DFT results

TaNiRuIr (Pmmm, orthorhombic); r²SCAN; unscreened plasma energy of free electrons: 5.24 eV; least unscreened plasma energy over polarisations: 4.41 eV; lowest plasmon: 14.66 eV; sunlight absorbed by an opaque piece: 39 %; daylight through a 10 nm film: 10 %; width of hyperbolic range: 0.00 eV
Ti$_{6}$TaIr$_{5}$ (Immm, orthorhombic); r²SCAN; unscreened plasma energy of free electrons: 4.02 eV; least unscreened plasma energy over polarisations: 3.10 eV; lowest plasmon: 12.60 eV; plasmonic quality −ε1/ε2 at 633 nm: 0.02; sunlight absorbed by an opaque piece: 38 %; daylight through a 10 nm film: 15 %
Ag$_{2}$Au$_{2}$Zn$_{5}$ (C2/m, monoclinic); r²SCAN; unscreened plasma energy of free electrons: 7.12 eV; least unscreened plasma energy over polarisations: 6.58 eV; plasmonic quality −ε1/ε2 at 633 nm: 1.2; sunlight absorbed by an opaque piece: 21 %; daylight through a 10 nm film: 23 %; width of hyperbolic range: 0.00 eV
Y$_{3}$Ga$_{4}$ (Cmcm, orthorhombic); r²SCAN; unscreened plasma energy of free electrons: 2.59 eV; least unscreened plasma energy over polarisations: 1.83 eV; lowest plasmon: 13.79 eV; sunlight absorbed by an opaque piece: 45 %; daylight through a 10 nm film: 32 %; width of hyperbolic range: 0.00 eV